Computed values

DFT-r2SCAN run on In (001) (No. 220), slab thickness = 3.9 Å finished: average nearest-neighbor distance ⟨d_NN⟩ = 3.001 Å, film thickness t from the outermost nuclear positions = 2.740 Å, shortest interatomic distance = 2.932 Å
DFT-PBE run on GeSiCSn (11-20) (No. 160), slab thickness = 3.8 Å finished: average nearest-neighbor distance ⟨d_NN⟩ = 2.016 Å, film thickness t from the outermost nuclear positions = 2.924 Å, shortest interatomic distance = 1.792 Å